DFT results

chalcopyrite GaCuSe$_2$ (110), 7.9 Å thick film; DFT (PBE); electron affinity χ: 4.0 eV [expt.: GaCuSe2 (I-42d): electron affinity = 4 eV]
SnGeS$_2$TeSe, freestanding sheet; rev-vdW-DF2; DOS within ~0.4 eV of E$_F$: 0.305 states/eV per atom
orthorhombic Al$_2$NiCo (010) (space group Pmc2$_1$), 9.8 Å thick film; DFT (r2SCAN); vacuum work function: 4.3 eV
cubic TiSrO$_3$ (space group Pm$\bar{3}$m); DFT (PBE); orientationally averaged electronic relative permittivity ε$_r$,∞: 6.333 [expt.: electronic permittivity = 6.2 (from n squared)]